Calculated properties

1. In-Zn-O in the amorphous phase (In:Zn at. ratio 5:1), In atom (bonded to 6 O; 3.13 Å from the defect) at interstitial H (charge -1; as a hydroxyl; nearest metals Zn at 2.2 Å, In at 2.4 Å, In at 2.5 Å, In at 2.7 Å and In at 3.1 Å): r²SCAN (remark: such values missed their lab check, which had only other elements; a learned potential made the glass; the structure isn't a minimum in HSE06; it may ionize in a larger cell; metals trap two of the electrons, and in HSE06 such forms are almost never as stable as charge +1; includes a lasting rearrangement of the glass) ¹¹⁵In quadrupolar coupling constant C_Q -236 MHz, EFG asymmetry parameter η 0.13
2. zinc-blende SiC, Co_Si center, M_tot = 1 μ_B at q = 0, M_tot = 2 μ_B at q = -1, metastable state at q = -1: r²SCAN + one-dimensional multiphonon theory with HSE06 coupling (remark: the carrier changes its orbital on the way; from an extrapolated curve; other routes probably dominate; such values missed their lab check badly, and real capture can be far faster) σ_p(T = 300 K) for direct multiphonon capture of a hole at a defect of charge -1 5.3e-19 cm²
3. monoclinic ZrO2 (P21/c), Nb on Zr's site next to a vacancy of O, charge 0, spin 1/2, on the O site with 4 Zr at a mean 2.21 Å, about C1 symmetry, nucleus: Zr with 7 O at 2.05 to 2.28 Å, 3.41 Å from the atom with the most spin: DD-PBE0 on HSE06 geometries (remark: hardly checked against measurements for such a metal; the isotropic part lacks core polarization) axial hyperfine parameter b of ⁹¹Zr (defined by A∥ = a + 2b) -0.42 MHz
4. MgO, Cd_Mg center, charge +1, spin 1/2, about D2h symmetry, nucleus: Mg with 6 O at 2.05 to 2.12 Å, 2.12 Å from the atom with the most spin, mean of 2 alike: PBEsol on HSE06 geometries (remark: the isotropic part lacks core polarization) isotropic HFCC of magnesium-25 0.21 MHz, anisotropic ²⁵Mg hyperfine coupling constant b (A∥ = a + 2b) -0.31 MHz
5. Al(C2H5)3 on RuAl(100) with Al termination and an Cl precoverage of 5.6 per nm², supercell area of 1.07 nm²: rev-vdW-DF2 (remark: the search may have missed a lower arrangement of the layer) net QTAIM charge on the adsorbate 0.04 e, adsorption-induced work function shift Δφ -0.82 eV, top harmonic vibrational frequency of the adsorbed species 3020 cm-1
6. diamond cubic Si (Fd-3m), B on Si's site next to Se on Si's site, net spin 0 μB at charge +1 and 1 μB at charge 0: DD-r²SCAN (+1/0) charge transition level above the VBM 0.80 eV, (+1/0) charge transition level below the CBM 0.35 eV
7. amorphous In-Zn oxide (In:Zn = 1:2), In atom (bonded to 6 O; 3.79 Å from the defect) at interstitial H (charge +1; as a hydroxyl; nearest metals Zn at 2.4 Å, Zn at 2.5 Å, Zn at 2.5 Å, In at 2.6 Å and Zn at 2.6 Å): r²SCAN (remark: not checked against measurements; a learned potential made the glass; without the cell's charged background, about 0.2 eV higher per unit of positive charge; with the core hole its sign may differ) initial-state In 1s core-level shift (CLS) from the mean In binding energy in the defect-free film 0.22 eV, initial-state In 1s core-level binding energy shift relative to the same atom in the defect-free structure 0.01 eV
8. α-cristobalite SiO2(101) with 4.9 single silanols per nm², Ta atom (in C6H20N4Ta; bonded to 4 N, and to O of the surface) of the adsorbed product of the step O-Ta(NMe2)4* + NH3 → O-Ta(NH2)(NMe2)3* + HNMe2 (earlier: Ta(NMe2)5 binds at O-H and loses NMe2 as HNMe2), coverage 0.61 per nm²: r²SCAN ΔSCF on r²SCAN+rVV10 geometries (remark: not checked against measurements; the product may have lower forms; less sure for a transition metal in a compound) Ta 4f7/2 CLS relative to Ta with 5 N neighbors in gaseous Ta(N(CH3)2)5 1.30 eV, initial-state part of the Ta 4f7/2 shift (relative to Ta bonded to 5 N in gaseous Ta(NMe2)5) 1.63 eV, final-state (screening) part of the Ta 4f7/2 shift (relative to Ta bonded to 5 N in gaseous Ta(NMe2)5) -0.33 eV
9. reaction Ir(CH2CHCHCH2)(Cp)* → Ir(Cp)* + CH2CHCHCH2* on Ir(211) precovered with 7.7 NH per nm², supercell area of 1.82 nm²: optB88-vdW//rev-vdW-DF2 (remark: the same calculation in rev-vdW-DF2 missed its lab check on clean surfaces' barriers; the barrier may be too high, as the path starts above the reactants' lowest state; any barrier to entering the layer is left out) transition-state energy relative to the gas-phase reactant -1.69 eV
10. Ta5N6 (P63/mcm), migration of the nickel interstitial: r²SCAN Q_B(Ni, TS) from Bader charge analysis 0.37 e, Ni magnetic moment at the saddle point 0 Bohr magnetons, relaxation volume at the saddle point 12.1 Å^3, shortest Ni-N interatomic distance at the saddle point 1.80 angstrom
11. amorphous In-Ga-Zn oxide (In:Ga:Zn = 2:3:1), O atom (bonded to 2 In, 1 Ga and 1 Zn; 3.61 Å from the defect) at an O vacancy with one H 4.2 Å away (charge -1; as H on metal; the missing O was bonded to 2 In and 2 Ga; the metals nearest to the vacant site are In at 1.6 Å, Zn at 1.8 Å, Ga at 1.9 Å, Ga at 3.1 Å and Ga at 3.6 Å): r²SCAN (remark: such values missed their lab check; a learned potential made the glass; it may ionize in a larger cell; metals trap two of the electrons, and in HSE06 such forms are almost never as stable as charge +1) oxygen-17 quadrupolar coupling C_Q -3.31 MHz, EFG asymmetry parameter η 0.71
12. ionization of [Mn(C4H4O6)(H2O)3] in water to its conjugate base [Mn(C4H3O6)(H2O)3]⁻ and H⁺, ligand, in any protonation state: L-tartrate: ωB97M-V/SMD//B3LYP-D4 with no outer waters and a literature proton hydration energy (remark: this method missed its lab check; the method's mean absolute error on like measurements is 4.1 log units) pKa value at 25 °C 11.0, standard Gibbs energy of reaction (Δ_rG°) at 25 °C 63.0 kJ mol⁻¹
13. amorphous mixed oxide of indium, gallium and zinc in the atomic proportions 1:1:4, Zn atom (bonded to 4 O; 3.35 Å from the defect) at interstitial H (charge -1; as a hydroxyl; nearest metals Zn at 2.3 Å, Zn at 2.7 Å, Zn at 2.7 Å, Ga at 2.8 Å and In at 2.8 Å): LAK on r²SCAN geometries (remark: such values missed their lab check; a learned potential made the glass; metals trap two of the electrons, and in HSE06 such forms are almost never as stable as charge +1; includes a lasting rearrangement of the glass) ⁶⁷Zn NMR quadrupolar coupling parameter C_Q 26.2 MHz
14. V2N (P-31m), Li_i center: r²SCAN (remark: not checked against measurements) dissolution energy of Li, referenced to bulk Li 3.85 eV
15. reaction of adsorbed N2H4 with adsorbed I to produce adsorbed NH2NH and HI on the Mo/N-terminated (001) surface of β-Mo2N: rev-vdW-DF2 breaking N-H bond distance at the TS 2.57 angstrom, TS H···I distance (bond formation) 1.68 angstrom, ν_imag of the transition state (magnitude, slab frozen) 74 cm-1, q_Bader(ads) at the TS -0.46 e, E_ZPE(TS) − E_ZPE(IS) -0.20 eV
16. rutile TiO2 (P42/mnm), Ru on Ti's site, charge +2, spin 1, about C2 symmetry, nucleus: O with 1 Ru at 1.93 Å and 2 Ti at 1.98 to 2.03 Å, 1.93 Å from the atom with the most spin, mean of 2 alike: HSE isotropic ¹⁷O HFCC -5.76 MHz, anisotropic ¹⁷O hyperfine coupling constant b (A∥ = a + 2b) -7.28 MHz, ¹⁷O quadrupolar coupling constant C_Q -3.98 MHz, EFG asymmetry parameter η 0.58, spin-up minus spin-down electron count in the atom's Voronoi cell 0.150 electrons, integrated s spin density inside the atomic PAW sphere 0.002 electrons
17. aqueous Si-O scission with H3PO4 as the etching species (Si(OSiH3)F2-OSiH3 cluster for SiO2), 6 extra explicit H2O, [etchant] = 1 M, associative pathway: ωB97M-V/SMD//B3LYP-D4 (remark: this method missed its lab check) gas-phase electronic contribution to the activation free energy at 25 °C 34.2 kJ mol⁻¹, implicit solvation contribution to the free energy barrier at 25 °C -50.4 kJ mol⁻¹, ΔZPVE term in ΔG‡ (25 °C) 15.0 kJ mol⁻¹, thermal enthalpy term in the activation free energy at 25 °C -5.5 kJ mol⁻¹, ΔG‡ − ΔH‡ at 25 °C (entropic term, −TΔS‡) 73.6 kJ mol⁻¹
18. MFM capacitor at V = 0 (film: Pca21 ZrO2 (001), both electrodes: IrO2 (100) with O termination), 8 cation planes thick, rutile IrO2 strained to fit the film, single domain, polarization counted from cubic fluorite, polarized from bottom to top, with one O moved from the film's outermost layer into the electrode at the top interface, one per 80 Å², neutral cell, planes counted from the interface that the polarization points away from: r²SCAN+rVV10 (remark: not checked against measurements; an electrode reconstructed; the film didn't stay uniform, so its phase and any polarization are only the starting ones) polar cation–anion offset (out of plane, cation plane no. 2) -0.04 angstrom, polar cation–anion offset (out of plane, cation plane no. 3) -0.01 angstrom, polar cation–anion offset (out of plane, cation plane no. 4) -0.02 angstrom, polar cation–anion offset (out of plane, cation plane no. 5) -0.02 angstrom, polar cation–anion offset (out of plane, cation plane no. 6) -0.01 angstrom, polar cation–anion offset (out of plane, cation plane no. 7) 0.02 angstrom
19. diamond-cubic Ge (Fd-3m), In on Ge's site next to N on Ge's site, at the measured lattice, charge -1, spin 1/2, about C3v symmetry, nucleus: Ge with 4 Ge at 2.45 to 2.48 Å, 4.21 Å from the atom with the most spin, mean of 6 alike: PBEsol on HSE06 geometries (remark: the cell is far too small for this state; sensitive to the k-mesh; rough, as it's sensitive to the k-mesh; the isotropic part lacks core polarization) isotropic hyperfine coupling A_iso of the ⁷³Ge nucleus -18.7 MHz, ⁷³Ge anisotropic hf coupling A_aniso (A∥ = A_iso + 2A_aniso) -0.44 MHz
20. Ga-Zn-O in the amorphous phase (Ga:Zn at. ratio 5:1), H atom (of a hydroxyl; nearest O at 1.019 and 1.48 Å; its O has Ga at 1.94 Å (which has 3 O), Ga at 2.03 Å (6 O), Zn at 2.10 Å (5 O)) at interstitial H (charge -1; as a hydroxyl; nearest metals Zn at 2.5 Å, Ga at 2.5 Å, Ga at 2.6 Å, Ga at 2.6 Å and Ga at 2.8 Å): r²SCAN (remark: such values missed their lab check, which had only other elements; a learned potential made the glass; metals trap two of the electrons) nuclear quadrupole coupling constant C_Q of ²H 0.149 MHz, EFG asymmetry parameter η 0.05
21. B3-type ZnO with cation-site occupancies of 16.7% Na and 16.7% Ga, fully relaxed Zn32Na8Ga8O48 supercell, one special quasi-random structure: r²SCAN (remark: not checked against measurements) relative energy with respect to the wurtzite phase 3.3 meV per formula unit
22. amorphous mixed oxide of indium, gallium and zinc in the atomic proportions 1:2:1, In atom (bonded to 6 O at 2.11 to 2.38 Å) (the higher in coupling of 2 such), sample 7, generated by quenching, no defect introduced: LAK on r²SCAN geometries (remark: such values missed their lab check, which had only other elements; a learned potential made the glass; the sign means little, as η is near 1) ¹¹⁵In quadrupolar coupling constant C_Q 169 MHz
23. theta-Al2O3, (N_O–Ga_Al) defect complex, charge 0, spin 1/2, on the Al site with 4 O at a mean 1.77 Å and the O site with 3 Al at a mean 1.79 Å, about C1 symmetry, nucleus: O with 3 Al at 1.75 to 1.88 Å, 2.72 Å from the atom with the most spin: PBEsol on HSE06 geometries isotropic ¹⁷O HFCC -1.41 MHz, anisotropic ¹⁷O hyperfine coupling constant b (A∥ = a + 2b) -3.79 MHz, ¹⁷O quadrupolar coupling constant C_Q 2.67 MHz, spin-up minus spin-down electron count in the atom's Voronoi cell 0.021 electrons
24. C (Fd-3m), Ag_C center, spin magnetic moments of 2 and 1 μB in charge states -1 and -2, respectively: DD-r²SCAN (remark: the spin is unsure) (−1/−2) charge transition level above the VBM 4.58 eV, (−1/−2) charge transition level below the CBM 1.01 eV